First-principles data

Task: estimate the DFT-r2SCAN result for RhNiCoTa in No. 47.
Answer: electronic DOS at the Fermi energy 0.28 per eV per atom

Task: estimate the DFT-r2SCAN result for AlTa6Si in No. 200.
Answer: electronic DOS at the Fermi energy 1.28 per eV per atom

Task: estimate the DFT-r2SCAN result for AlZnIr2Co2Hf2 in No. 115.
Answer: electronic DOS at the Fermi energy 0.25 per eV per atom

Task: estimate the DFT-r2SCAN result for Ag5AuSn2 in Pbam.
Answer: electronic DOS at the Fermi energy 0.33 per eV per atom

Q: What does DFT-r2SCAN give for ZnCoTi in No. 63?
A: The electronic DOS at the Fermi energy is 0.53 per eV per atom.

Q: What does DFT-r2SCAN give for Al5Rh4Mn in No. 123?
A: The electronic DOS at the Fermi energy is 0.24 per eV per atom.

Q: What does DFT-r2SCAN give for GaRu2La5 in No. 140?
A: The electronic DOS at the Fermi energy is 1.06 per eV per atom.

Task: estimate the DFT-r2SCAN result for Ga7Cu4La3 in No. 12.
Answer: electronic DOS at the Fermi energy 0.47 per eV per atom